First-principles data

crystal; system; functional; remark; result
isolated neutral Ne–P diatomic system; lowest-lying state found, rV(r)/(Z_1Z_2) in atomic units; scalar-relativistic r2SCAN; not checked against measurements; "φ(r = 0.8 Å) 0.0322; φ(r = 0.9 Å) 0.0216; φ(r = 1 Å) 0.0148; φ(r = 1.1 Å) 0.0104; φ(r = 1.2 Å) 0.00756; φ(r = 1.3 Å) 0.00567"
isolated neutral Al–Pt diatomic system; lowest-lying state found, rV(r)/(Z_1Z_2) in atomic units; scalar-relativistic r2SCAN; "not checked against measurements; lacks spin-orbit coupling, which matters here"; "φ(r = 0.9 Å) 0.0113; φ(r = 1 Å) 0.00795; φ(r = 1.1 Å) 0.00541; φ(r = 1.2 Å) 0.00361; φ(r = 1.3 Å) 0.00234; φ(r = 1.4 Å) 0.00143"
isolated neutral Zr–I diatomic system; lowest-lying state found, rV(r)/(Z_1Z_2) in atomic units; scalar-relativistic r2SCAN; "not checked against measurements; r2SCAN's free Zr atom has a configuration that isn't the lowest in CCSD(T)"; "φ(r = 1.1 Å) 0.00644; φ(r = 1.2 Å) 0.00483; φ(r = 1.3 Å) 0.00361; φ(r = 1.4 Å) 0.00268; φ(r = 1.5 Å) 0.00195; φ(r = 1.6 Å) 0.00139"
isolated neutral N–O diatomic system; lowest-lying state found, rV(r)/(Z_1Z_2) in atomic units; scalar-relativistic r2SCAN; not checked against measurements; "φ(r = 0.6 Å) 0.0509; φ(r = 0.7 Å) 0.0254; φ(r = 0.8 Å) 0.00941; φ(r = 0.9 Å) -0.000546; φ(r = 1 Å) -0.00615"
isolated neutral Fe–Rh diatomic system; lowest-lying state found, rV(r)/(Z_1Z_2) in atomic units; scalar-relativistic r2SCAN; not checked against measurements; "φ(r = 0.6 Å) 0.0358; φ(r = 0.7 Å) 0.0225; φ(r = 0.8 Å) 0.0145; φ(r = 0.9 Å) 0.00957; φ(r = 1 Å) 0.00633; φ(r = 1.1 Å) 0.00412"
isolated neutral Fe–Cd diatomic system; lowest-lying state found, rV(r)/(Z_1Z_2) in atomic units; scalar-relativistic r2SCAN; not checked against measurements; "φ(r = 1.3 Å) 0.00296; φ(r = 1.4 Å) 0.00212; φ(r = 1.5 Å) 0.00150; φ(r = 1.6 Å) 0.00104; φ(r = 1.8 Å) 0.000465; φ(r = 2 Å) 0.000169"
isolated neutral Rb–Y diatomic system; lowest-lying state found, rV(r)/(Z_1Z_2) in atomic units; scalar-relativistic r2SCAN; not checked against measurements; "φ(r = 1.3 Å) 0.00419; φ(r = 1.4 Å) 0.00316; φ(r = 1.5 Å) 0.00240; φ(r = 1.6 Å) 0.00183; φ(r = 1.8 Å) 0.00105; φ(r = 2 Å) 0.000595"
isolated neutral Al–Cs diatomic system; lowest-lying state found, rV(r)/(Z_1Z_2) in atomic units; scalar-relativistic r2SCAN; not checked against measurements; "φ(r = 2 Å) 0.000861; φ(r = 2.2 Å) 0.000422; φ(r = 2.4 Å) 0.000151; φ(r = 2.6 Å) -1.88e-05; φ(r = 2.8 Å) -0.000124"
isolated neutral Be–Pb diatomic system; lowest-lying state found, rV(r)/(Z_1Z_2) in atomic units; scalar-relativistic r2SCAN; "not checked against measurements; lacks spin-orbit coupling, which matters here"; "φ(r = 1.4 Å) 0.00314; φ(r = 1.5 Å) 0.00216; φ(r = 1.6 Å) 0.00140; φ(r = 1.8 Å) 0.000339; φ(r = 2 Å) -0.000268; φ(r = 2.2 Å) -0.000576"
isolated neutral Ti–Pd diatomic system; lowest-lying state found, rV(r)/(Z_1Z_2) in atomic units; scalar-relativistic r2SCAN; not checked against measurements; "φ(r = 0.6 Å) 0.0400; φ(r = 0.7 Å) 0.0261; φ(r = 0.8 Å) 0.0170"
an isolated pair of neutral Zn and Rh atoms; lowest electronic state found, the interaction energy over the bare nuclei's repulsion; scalar-relativistic r2SCAN; not checked against measurements; "φ(r = 0.7 Å) 0.0216; φ(r = 0.8 Å) 0.0146; φ(r = 0.9 Å) 0.0102; φ(r = 1 Å) 0.00708; φ(r = 1.1 Å) 0.00491; φ(r = 1.2 Å) 0.00338"
isolated neutral V–Nb diatomic system; lowest-lying state found, rV(r)/(Z_1Z_2) in atomic units; scalar-relativistic r2SCAN; "not checked against measurements; r2SCAN's free V atom has a configuration that isn't the lowest in CCSD(T)"; "φ(r = 1.5 Å) 0.000312; φ(r = 1.6 Å) -3.08e-05; φ(r = 1.8 Å) -0.000296"